Calculated properties

* orthorhombic TiPd martensite: rev-vdW-DF2 formation enthalpy -0.6 eV/atom
* Y<sub>2</sub>ScAlO<sub>6</sub> in #12: OFR2 formation enthalpy -3.5 eV/atom
* Y2SbSe in R-3m: PET-OMat-S (machine-learned potential) formation enthalpy -1.5 eV/atom
* LiGaO<sub>2</sub> in #122: hybrid DFT (HSE06) formation enthalpy -2.1 eV/atom
* SnSiO<sub>4</sub> in #65: RPA@r2SCAN formation enthalpy -2.3 eV/atom
* HfV3Ga2C2 in P3m1: PET-OMat-S (machine-learned potential) formation enthalpy -0.6 eV/atom
* BaSrPd2Ga2 in P-3m1: DFT (PBEsol) formation enthalpy -0.6 eV/atom
* MgZnGa<sub>4</sub>O<sub>8</sub> in #160: vdW-DF-cx (remark: doubtful: it includes the strain energy of another functional's geometry) formation enthalpy -2.1 eV/atom
* MgHg<sub>2</sub>Zn<sub>5</sub>S<sub>8</sub> in #156: DFT (r2SCAN) formation enthalpy -0.9 eV/atom
* In<sub>5</sub>PAs<sub>3</sub>Sb in #160: LAK (remark: doubtful: it includes the strain energy of another functional's geometry) formation enthalpy -0.4 eV/atom
* Y<sub>4</sub>GeO<sub>8</sub> in #12: DFT (LDA) (remark: doubtful: it includes the strain energy of another functional's geometry) formation enthalpy -3.5 eV/atom
* Sr<sub>2</sub>CAs<sub>2</sub>BrI in #8: DFT (PBEsol) formation enthalpy -0.8 eV/atom
* PbGe<sub>2</sub>SSe<sub>2</sub> in #164: DFT (r2SCAN) formation enthalpy -0.3 eV/atom
* In<sub>3</sub>AlN<sub>3</sub>As in #6: SOGGA11 formation enthalpy 0.1 eV/atom
* MoNb2S6 in R-3: hybrid DFT (HSE06) (remark: doubtful: it includes the strain energy of another functional's geometry) formation enthalpy -0.9 eV/atom
* Ba<sub>2</sub>InO<sub>3</sub>F in #129: DFT (r2SCAN) formation enthalpy -2.8 eV/atom
* Sn<sub>4</sub>RuP<sub>4</sub> in #1: SG4 formation enthalpy -0.2 eV/atom
* Pb<sub>3</sub>TeSe<sub>8</sub> in #166: r2SCAN+rVV10 formation enthalpy -0.1 eV/atom
* SnGeS<sub>4</sub> in #7: PET-MAD-S 1.6 (machine-learned potential) formation enthalpy -0.4 eV/atom
* Mg2TiTaN4 in P2/m: hybrid DFT (HSE06) (remark: doubtful: it includes the strain energy of another functional's geometry) formation enthalpy -1.3 eV/atom
* Zn2GaAl2 in P-3m1: optB88-vdW formation enthalpy 0.1 eV/atom
* AlB<sub>4</sub>N<sub>3</sub>P<sub>2</sub> in #8: DFT (LDA) formation enthalpy -0.7 eV/atom
* ZrPdIn in Cmcm: r2SCAN+D3(BJ)-ATM formation enthalpy -0.6 eV/atom
* InGa<sub>2</sub>As<sub>3</sub> in #12: DFT (PBEsol) formation enthalpy -0.1 eV/atom
* uzonite (As<sub>4</sub>S<sub>5</sub>): HSE06+D3(BJ) formation enthalpy -0.2 eV/atom
* AgTlGeH<sub>6</sub> in #149: AM05 formation enthalpy 0.4 eV/atom
* CaPtAs in #187: PBEsol+SOC formation enthalpy -1.0 eV/atom
* LaTiNi<sub>2</sub>Zn in #119: OFR2 formation enthalpy -0.3 eV/atom
* Ge<sub>3</sub>S<sub>5</sub>Se in #8: DFT (r2SCAN) (remark: doubtful: it includes the strain energy of another functional's geometry) formation enthalpy -0.3 eV/atom
* Hf<sub>6</sub>O in #162: DFT (PBEsol) formation enthalpy -0.8 eV/atom
* SrPbCu<sub>2</sub>O<sub>2</sub>Te<sub>2</sub> in #156: r2SCAN+rVV10 formation enthalpy -1.0 eV/atom
* Ca<sub>2</sub>PbS<sub>3</sub> in #164: hybrid DFT (HSE06) formation enthalpy -1.7 eV/atom